Simulation summary

With GGA-PBEsol, we obtain for HfSiO4 in I41md, tetragonal (remark: doubtful: the cell and its end members may not have kept one structure) a mixing energy relative to HfO2 and SiO2 in the P42/mnm structure of 158.8 meV/atom.